Calculated properties

We ran GGA-PBE on GaAl2InO6 (R3, no. 146) ((0001)-plane biaxial strain: +2%) and found that its strain energy is 10.65 meV per atom and its ⟨σ_∥⟩ (tension positive) is 8.592 GPa.
We ran SCAN on PbS2 (I4/mcm, no. 140) ((100)-plane biaxial strain: +0.5%) and found that its strain energy is 0.245 meV per atom and its ⟨σ_∥⟩ (tension positive) is 0.345 GPa.
We ran r²SCAN on Mg3HgS2Se2 (P3m1, no. 156) ((11-20)-plane biaxial strain: -1%) and found that its strain energy is 1.253 meV per atom and its ⟨σ_∥⟩ (tension positive) is -0.763 GPa.
We ran PET-OMat-S (machine-learned potential) on Pd4LaCaGe4 (C2/m, no. 12) (uniaxially strained by +3% along [010], zero transverse strain) and found that its strain energy is 6.829 meV per atom and its uniaxial tensile stress (negative in compression) is 3.673 GPa.
We ran PET-OMat-S (machine-learned potential) on TbAg2Ga (Fm-3m) (-2.4% uniaxial strain along [001], other dimensions held) and found that its strain energy is 3.127 meV per atom and its uniaxial tensile stress (negative in compression) is -2.167 GPa.
When SnSrO2 (P21/m, no. 11) (sheared by +2.25% between the [001] and [010] axes) is calculated with PET-OMAD-S (machine-learned potential), the strain energy is 0.968 meV per atom and the tangential stress is 0.679 GPa.
We ran PET-MAD-S 1.6 (machine-learned potential) on Zn2CdO3 (Imm2, no. 44) ((001)-plane biaxial strain: +1.5%) and found that its strain energy is 1.175 meV per atom and its ⟨σ_∥⟩ (tension positive) is 0.908 GPa.
We ran GFN1-xTB (tight binding) on SnSi5C6 (R3, no. 146) (-0.75% [1-100] uniaxial strain) and found that its strain energy is 0.654 meV per atom and its uniaxial tensile stress (negative in compression) is -2.418 GPa.
When CdMgSe2 (R3m, no. 160) (+1% biaxial (10-10) strain at constant perpendicular cell length) is calculated with GGA-PBEsol, the strain energy is 1.947 meV per atom and the ⟨σ_∥⟩ (tension positive) is 1.134 GPa.
We ran PET-OMat-S (machine-learned potential) on GaAl6As5Sb2 (R3m) (-1.6% biaxial strain in the (0001) plane) and found that its strain energy is 5.556 meV per atom and its ⟨σ_∥⟩ (tension positive) is -2.215 GPa.
We ran PET-MAD-S 1.6 (machine-learned potential) on Al3GaO6 (R3, no. 146) (+1% [0001] uniaxial strain) and found that its strain energy is 1.125 meV per atom and its uniaxial tensile stress (negative in compression) is 3.985 GPa.
We ran PET-MAD-S 1.6 (machine-learned potential) on Zn3MgS4 (P3m1, no. 156) (-3.6% [0001] uniaxial strain) and found that its strain energy is 8.849 meV per atom and its uniaxial tensile stress (negative in compression) is -3.763 GPa.